DFT results

| Compound | Space group | System | Theory | Remark | Result |
|---|---|---|---|---|---|
| LiCaN | P42/mmc | neutral N vacancy, 24-atom cell, from the pure elements | MACE-MPA-0+D3(BJ) (machine-learned potential) | - | formation energy E_f 3.0 eV |
| MnAu5Cu6 | Immm | (001) facet, 17.8 Å film | DFT-PBEsol | - | work function φ 4.9 eV |
| BaHfWN4 | P2_1/m | - | DFT-HSE06 | - | computed maximum gap around the Fermi energy 3.012 eV; computed highest occupied to lowest unoccupied eigenvalue gap 3.012 eV |
| Ca2AgAl7 | C222 | - | DFT-HSE06 | - | density of states within about 0.4 eV of the Fermi energy 0.216 states/eV per atom |
| FeCu4Se3S | Cm | - | DFT-HSE06 | - | maximum local spin moment 3.555 μ_B |
| CaAuCuGe2 | I-4m2 | - | PET-OMAD-S (machine-learned potential) | - | G_Hill 15.31 GPa; E_VRH 43.20 GPa; elastic tensor component C11 120.5 GPa; elastic tensor component C12 36.19 GPa; elastic tensor component C13 73.70 GPa; elastic tensor component C33 139.5 GPa |
| NbVP | P31m | neutral Nb-on-V antisite, 27-atom cell, from the pure elements | DFT-HSE06 | doubtful: it includes the strain energy of another functional's geometry | formation energy E_f 0.5 eV |
| LaCu4In | Cmmm | - | DFT-r2SCAN | - | cell length a 5.200 angstrom; unit-cell edge length b 9.441 angstrom; c-axis length 4.259 angstrom; density ρ 8.067 g/cc; avg. NN distance rNN 2.648 angstrom; average distance between In and its 8 nearest neighbours 2.734 angstrom |